Formula; System; Theory; Remark; Molecular E_ads, negative for exothermic adsorption [eV]
clean W(110) surface; "pentakis(dimethylamido)tantalum adsorbed on a full inhibitor layer of bis(dimethylamino)dimethylsilane (bound by SiMe2(NMe2)2 → SiC4H12N* + C2H6N*; 1.3 per nm²), 1.48 nm² cell"; rev-vdW-DF2//r2SCAN+rVV10; not checked against measurements; -0.61
a-SiO2 (4.1 OH/nm²); "dimethylbis(methylcyclopentadienyl)hafnium adsorbed on a full inhibitor layer of bis(dimethylamino)dimethylsilane (bound by SiMe2(NMe2)2 + H* → SiC4H12N* + C2H7N; 2.1 per nm²), 1.45 nm² cell"; rev-vdW-DF2//r2SCAN+rVV10; "not checked against measurements; one patch of a glass that a learned potential made; the slab has a lower form"; -0.82
amorphous Al2O3 with 7.2 OH per nm²; "H2O adsorbed on a full inhibitor layer of aniline (bound by aniline + OH* → C6H6N* + H2O; 4.5 per nm²), 1.11 nm² cell"; optB88-vdW//r2SCAN+rVV10; "r2SCAN+rVV10 missed its lab check on layers' densities and losses; one patch of a glass that a learned potential made; the slab has a lower form"; -0.91
bare Cu(111); "H2O adsorbed on a full inhibitor layer of acetylacetone (enol) (bound by Hacac → C5H7O2* + ½ H2; 2.7 per nm²), 1.48 nm² cell"; optB88-vdW//r2SCAN+rVV10; "r2SCAN+rVV10 missed its lab check on layers' densities and losses; includes a rearrangement of the surface"; -0.72
β-Si3N4(0001) with 6.0 OH/nm² and 6.0 NH/nm²; trimethoxy(propyl)silane adsorbed, 1.50 nm² cell; rev-vdW-DF2//r2SCAN+rVV10; "not checked against measurements; the slab has a lower form"; -0.94
bare Ru(0001); "(ethylcyclopentadienyl)(pyrrolyl)ruthenium adsorbed on a full inhibitor layer of aniline (bound by aniline → C6H6N* + ½ H2; 1.9 per nm²), less one molecule per cell,, 1.57 nm² cell"; r2SCAN+rVV10; not checked against measurements; -3.64
a-HfO2 (6.7 OH/nm²); "tricarbonyl(trimethylenemethane)ruthenium adsorbed on a full inhibitor layer of acetylacetone (enol) (bound by Hacac + OH* → C5H7O2* + H2O; 3.3 per nm²), less one molecule per cell,, 1.19 nm² cell"; ωB97M-V//r2SCAN+rVV10; "not checked against measurements; one patch of a glass that a learned potential made"; -0.58
(110) face of molybdenum with a half monolayer of atomic oxygen adsorbed in threefold hollow positions (2×1 periodicity); HfCl4 adsorbed, 1.12 nm² cell; optB88-vdW//r2SCAN+rVV10; not checked against measurements; -2.20
a-TiO2 (4.1 OH/nm²); "MoCl5 adsorbed on a full inhibitor layer of trimethoxy(propyl)silane (bound by Si(nPr)(OMe)3 + H* → SiC5H13O2* + CH4O; 2.0 per nm²), less one molecule per cell,, 1.46 nm² cell"; HSE06-D3(BJ)//r2SCAN+rVV10; "not checked against measurements; one patch of a glass that a learned potential made"; -1.59
bare (100) face of TiN; "HfCl4 adsorbed on a full inhibitor layer of acetylacetone (enol) (bound by Hacac → C5H7O2* + ½ H2; 3.4 per nm²), 1.78 nm² cell"; r2SCAN+rVV10; not checked against measurements; -0.39